First-principles data

## NiSi(010) (Pnma, b < a and b < c) with 10.6 I atoms per nm² adsorbed on the clean surface, removal of one surface atom as SiI4(g), A = 1.13 nm² per surface cell
rev-vdW-DF2//r²SCAN+rVV10 results
remark: not checked against measurements; a rebuilt layer, which a real surface needn't reach; an upper bound; the starting surface has a lower form
lowest-energy removal cost among the sites examined, any ligands taken off the surface: 1.40 eV

## coherently strained Ag on Au(100), 3 ML thick
r²SCAN+rVV10 results
Φ: 4.27 eV
min. distance, first deposited layer to substrate gold atoms: 2.89 Å
Bader charge q per atom, first atomic layer: 0.12 e
abs(ms) per atom in the topmost layer, Hirshfeld partitioning: 0.00 μB
d-band center of the topmost atomic layer (EF = 0): -4.33 eV

## amorphous In-Zn oxide (In:Zn = 1:5), O atom (neighbours In at 2.12 Å (which has 4 O), In at 2.13 Å (6 O), In at 2.15 Å (5 O); 2.91 Å from the defect) at an O vacancy (charge +1; the missing O was bonded to 1 In and 3 Zn; nearest metals Zn at 2.0 Å, In at 2.0 Å, Zn at 2.3 Å, Zn at 2.4 Å and Zn at 3.6 Å)
LAK on r²SCAN geometries results
remark: not checked against measurements; a learned potential made the glass; this form is never the stable one in HSE06
¹⁷O isotropic hyperfine coupling constant: -42.4 MHz
oxygen-17 principal hyperfine parameter A of smallest magnitude: -29.8 MHz
oxygen-17 principal hyperfine parameter A of intermediate magnitude: -30.2 MHz
principal ¹⁷O hyperfine coupling constant of largest magnitude: -67.1 MHz

## β-Ga2O3 (C2/m) with Mo on 1.67% of the Ga sites (6.3×10²⁰ cm⁻³), periodic array of neutral dopants, site beside 6 O, at the undoped r2SCAN lattice, no spin-orbit coupling
TASK on r²SCAN geometries results
remark: not checked against measurements
spin magnetic moment per dopant atom: 3 μB
Mo magnetic moment: 2.64 μB
magnetic moment on the nearest neighbors of Mo: -0.02 μB

## a-InGaZnO (In:Ga:Zn = 5:1:3), O atom (bonded to 3 In and 1 Zn; 3.23 Å from the defect) at interstitial H (charge -1; as H on metal; nearest metals Zn at 1.7 Å, In at 1.9 Å, In at 2.9 Å, Zn at 3.1 Å and In at 3.5 Å)
LAK on r²SCAN geometries results
remark: such values missed their lab check; a learned potential made the glass; usually not the lowest form at this charge; includes a lasting rearrangement of the glass
¹⁷O C_Q: 1.25 MHz

## α-quartz SiO2(0001) with 9.7 F per nm², surface Si atom (bonded to 4 O; 3.0 Å below the surface's top heavy atom; one of 7 alike)
r²SCAN+rVV10 results
length of the shortest silicon–oxygen bond: 1.61 Å
longest Si-O bond distance: 1.62 Å

## GaSb [F-43m], coherent twin boundary on (111), a rotation twin, under 3% compressive strain along the plane's normal, counting the work against that constant stress
LDA on r²SCAN geometries results
electron potential-energy step across the fault, towards the cation face: -0.006 eV

## B-Ta2O5 [C2/c, No. 15], Pt interstitial
DFT (r2SCAN) results
remark: the spin is unsure; a lower state may be missing
number of unpaired electrons (q = +6): 2
number of unpaired electrons (q = +5): 1
number of unpaired electrons (q = +4): 0.0
number of unpaired electrons (q = +2): 0.0
number of unpaired electrons (q = 0): 0.0
μ_Pt in the PAW sphere at defect charge state q = +6: 0.47 μB

## P21/c monoclinic phase of Hf0.25Zr0.75O2 with Ge dopants occupying 3.12% of cation sites, fully relaxed Zr24Hf7GeO64 supercell, one special quasi-random structure
DFT (PBEsol) results
average clamped static dielectric constant: 20.0
smallest principal value of εr^S (static): 16.6
median principal value of the static relative permittivity tensor, constant strain: 20.6
highest principal component of the static clamped-strain permittivity: 22.9

## OH-terminated amorphous TiO2 (4.1 OH nm⁻²), reaction O-H* + Mo(PhEt)2 → O-Mo(PhEt)(PhEt·H)* (Mo(PhEt)2 = bis(ethylbenzene)molybdenum), slab cell with a surface area of 1.46 nm²
rev-vdW-DF2//r²SCAN+rVV10 results
remark: not checked against measurements; a structure isn't fully relaxed; one patch of a glass that a learned potential made
reaction energy before product desorption, relative to the separated reactants: -1.22 eV

## amorphous InGaZnO4 of low density (5.24 g/cm³), O atom (bonded to 2 Ga and 1 Zn; to 1 In, 1 Ga and 1 Zn without the defect; 1.89 Å from the defect) at an O vacancy (charge +2; the missing O was bonded to 2 Ga and 1 Zn; nearest metals Ga at 2.2 Å, Zn at 2.3 Å, Ga at 2.6 Å, Zn at 3.0 Å and Ga at 3.3 Å)
DFT (r2SCAN) results
remark: not checked against measurements; a learned potential made the glass; the structure isn't a minimum in HSE06; includes a lasting rearrangement of the glass; without the cell's charged background, about 0.2 eV higher per unit of positive charge; with the core hole its sign may differ
O 1s binding energy shift in the initial-state approximation, relative to the O mean in the pristine film: 0.07 eV
initial-state O 1s core-level binding energy shift relative to the same atom in the defect-free structure: 0.57 eV

## substitutional Br at a site 4.4 Å below the Ru(10-11) surface
rev-vdW-DF2 results
h_Br above the clean-surface top atomic plane: -4.40 Å
off-site displacement of Br: 0.18 Å
shortest Br–Ru distance: 2.57 Å
Bader effective charge of Br: -0.20 e
maximum relaxation distance of any host atom: 0.14 Å

## Fe_In-H complex near the amorphous Al2O3/bixbyite In2O3(001) interface, distance to interface 1: 3.7 Å, bixbyite In2O3 side
hybrid DFT (HSE06) results
remark: one site in one model; not checked against measurements
ΔE_rxn of passivation at EF = (Ec + Ev)/2 of bixbyite In2O3 (reference: H2 molecules, negative = exothermic): -1.56 eV

## aqueous cleavage of the Ge-Ge bond of Ge(GeH3)(OH)2-GeH3 (a cluster model of germanium) by water (helped by F⁻), explicit solvation by 3 extra waters, 1 molar etchant, direct channel, not via an adduct
LC-ωPBE-D3(BJ)/SMD//B3LYP-D4 results
remark: this method missed its lab check; the change with temperature is unreliable; ωB97M-V's barriers for Ge and SiGe are far above those from measured etch rates
log10 of the pseudo-first-order Eyring rate constant per bond in s⁻¹ at 80 °C and 1 mol/L etchant: -8.3

## gas-phase dipolar dissociation e⁻ + B2(OH)4 → B(OH)2⁺ + B(OH)2⁻ + e⁻, parent molecule: tetrahydroxydiboron
B2GP-PLYP-D3(BJ)//ωB97X-D3(BJ) results
remark: not checked against measurements
thermochemical reaction threshold ΔE(0 K): 10.65 eV

## CH2CH2OH on Co(0001)
rev-vdW-DF2 results
d_min(C–Co), adsorbate C to surface Co: 2.10 Å
d_min(O–Co), adsorbate O to surface Co: 2.15 Å
max. C-H bond length (adsorbate): 1.14 Å
C–C bond distance in the adsorbate: 1.52 Å
d(C–O) in the adsorbate: 1.46 Å
d(O–H) in the adsorbate: 0.98 Å

## gaseous diisopropylzinc (Zn(iPr)2), Zn atom (bonded to 2 C), free molecule
r²SCAN+rVV10 results
zinc–carbon bond length: 1.94 Å

## non-crystalline In-Zn oxide of metal composition In:Zn = 1:2, O atom (bonded to 1 In and 3 Zn; 3.18 Å from the defect) at an O vacancy holding one H (charge +1; as H on metal; the missing O was bonded to 1 In and 3 Zn; nearest metals Zn at 1.6 Å, Zn at 2.3 Å, In at 2.3 Å, Zn at 2.9 Å and Zn at 3.6 Å)
HSE06 on r²SCAN geometries results
remark: such values missed their lab check; a learned potential made the glass; includes a lasting rearrangement of the glass
¹⁷O C_Q: 2.18 MHz

## zinc-blende SiGe, H interstitial neighboring the O interstitial, an ordered alloy, charge -1, Cs symmetry, local vibrational mode: the 3rd highest of 8, shared by the defect's O and H
PBEsol at r²SCAN's lattice results
harmonic frequency calculated in the 64-atom host supercell with one k-point: 840 1/cm

## a Ga dangling bond (backed by three N) near the interface of SiO2 on the polar faces of GaN, 0.7 Å into the GaN from interface 1, the Ga face, (0001), of GaN against SiO2, total charge +1, reaction: Ga-H + H on an anion → bare Ga + H2
r²SCAN + transition-state theory with a kT/h prefactor results
remark: one path at one site in one model; not checked against measurements
log₁₀ of the forward reaction rate (s⁻¹) including zero-point energy at 125 °C: 9.9
log₁₀ of the forward reaction rate (s⁻¹) including zero-point energy at 400 °C: 11.4

## amorphous SiC:H with a hydrogen content of 42 at.% (simulation cell Si40C44H60), reaction Si-C + HF → Si-F + H-C of one molecule with one Si-C bond, averaged over 3 representative bonds
PBE0-D3(BJ) on r²SCAN+rVV10 geometries results
remark: barely checked against measurements; the glass is a bond-switching model; probably about 0.2 eV too low, to judge by coupled cluster on molecules; at some sites a higher saddle may lie on the way
transition-state energy relative to the gas-phase molecule and pristine glass: 2.08 eV
transition-state energy above the molecule's lowest state beside the bond: 2.01 eV

## bare Cu(111), reaction [C4H9S]* + Hf(NO3)4 → NO3* + [C4H9S]Hf(NO3)3 at a full inhibitor layer of butanethiol (bound by BuSH → C4H9S* + ½ H2; 6.1 per nm²), 1.48 nm² cell, gas at 10 Pa
transition-state theory on r²SCAN+rVV10 results
remark: not checked against measurements; a surface atom is drawn up, over an unknown barrier; an inhibitor lifts off the surface, over an unknown barrier; from a constrained structure, not a true saddle; includes a rearrangement of the surface; the top may be a constrained point on the way into the layer; with estimated vibrations
log10(A / s⁻¹) for the reaction from the adsorbed state at 250 °C: 13.0
log10 of the surface reaction rate constant relative to the adsorbed state, k in s⁻¹, T = 250 °C: -16.5

## gas-phase dissociative ionization e⁻ + Ir(C4H6) → Ir⁺ + 1,3-C4H6 + 2 e⁻, ligand: butadiene
PBE0-D3(BJ)//ωB97X-D3(BJ) results
remark: not checked against measurements; includes a large, rough spin-orbit shift; a ground state's spin is unsure
thermochemical reaction threshold ΔE(0 K): 11.12 eV

## gas-phase electron-impact dissociative ionization e + AgCl(C2H4) → AgCl⁺ + C2H4 + 2e
ωB97M-V//ωB97X-D3(BJ) results
remark: not checked against measurements
thermochemical reaction threshold ΔE(0 K): 10.91 eV